PET-OMat-S (machine-learned potential) run on Zr8Sn3Ge [P422] finished: energy of formation = -0.51 eV/atom
r²SCAN run on TiAg [Pmma], +2.4% biaxial strain in the (010) plane finished: net moment = 0.69 μB/atom
DD-RSH-CAM run on BeZn₃S₄ [P-43m, #215] finished: calculated band gap = 4.68 eV
LDA run on Ca₆SnS₈ [Fm-3m, #225] finished: energy of formation = -1.97 eV/atom
SOGGA run on LiRh₆Si₄ [P-6m2, #187] finished: density of states within about 0.4 eV of the Fermi level = 0.431 states/eV per atom
r²SCAN run on Ti₂WIn [P4/mmm, #123], +3% strain applied along the [110] axis finished: calculated band gap = 0.00 eV
PET-MAD-S 1.6+D3(BJ) (machine-learned potential) run on La2SeF2Cl2 [R-3m], +1.2% uniaxial strain along [1-100] finished: energy relative to the unstrained cell = 0.983 meV/atom, uniaxial stress, positive in tension = 1.129 GPa
LDA run on Cd₄SnTe₅ [Immm, #71] finished: lowest optical phonon at the zone centre (negative if imaginary) = 40.35 cm⁻¹
PBEsol run on TaWGe [P4/nmm, #129] finished: density of states within about 0.2 eV of the Fermi level = 0.670 states/eV per atom, Drude plasma energy (mean over directions) = 4.302 eV, Drude plasma energy (in the basal plane) = 4.864 eV, Drude plasma energy (along c) = 2.864 eV, resistivity times mean free path, ρλ (mean over directions) = 11.98 10⁻¹⁶ Ω m², resistivity times mean free path, ρλ (in the basal plane) = 9.737 10⁻¹⁶ Ω m²
r²SCAN run on Zr₂CoNi [P2₁/m, #11], at a pressure of 4 GPa finished: lowest optical phonon at the zone centre (negative if imaginary) = 94.98 cm⁻¹
r²SCAN run on CuNiO₂ [C2/m, #12] (remark: doubtful) finished: volume = 9.5 Å³/atom
HSE06 run on TiMn₂ [I4/mmm, #139] (remark: without LO-TO splitting) finished: top optical phonon = 376 cm-1
PBEsol run on HfTiCu [P4/nmm, #129] finished: energy of formation = -0.13 eV/atom
r2SCAN+SOC run on HgTlInSnI₄ [Cm, #8] finished: volume = 39.0 Å³/atom
r²SCAN run on Si₅C [P3m1, #156] (remark: without LO-TO splitting) finished: top optical phonon = 737 cm-1
WC run on GaBP₂ [P3m1, #156] finished: calculated band gap = 0.32 eV
PBEsol run on LiBiOSe [P4/nmm, #129], -2.25% (001) biaxial strain finished: static permittivity = 39.3
HSE06 run on CsZnTlF4 [I4mm], +2% uniaxial strain along [001] finished: calculated smallest direct gap = 5.667 eV
MVS run on BaO₂ (barium peroxide) [Cmcm, #63] finished: calculated band gap = 3.21 eV
SevenNet-l3i5+D3(BJ) (machine-learned potential) run on CaZr₂TeO₈ [Cmmm, #65], +1.5% (001) biaxial strain finished: energy relative to the unstrained cell = 5.189 meV/atom, mean in-plane stress, positive in tension = 4.182 GPa
PET-OMat-S (machine-learned potential) run on Hf₂CS [R3m, #160] finished: bulk modulus = 176 GPa
PET-MAD-S 1.6 (machine-learned potential) run on Cs₂CaMgSb₂ [P-4m2, #115] (remark: without LO-TO splitting) finished: top optical phonon = 217 cm-1
r2SCAN+rVV10 run on Ga₂Te₃ (digallium tritelluride) [R-3m, #166] finished: density = 6.527 g/cm³, mean distance to the nearest neighbour = 2.774 Å, lattice constant a = 4.052 Å, lattice constant c = 28.03 Å, mean distance from the Ga site to its 6 nearest neighbours = 2.851 Å; vs experiment: Ga2Te3 (zinc blende, F-43m): density = 5.57 g/cm³
PBEsol run on ZnScInSSe3 [P1] finished: energy of formation = -0.88 eV/atom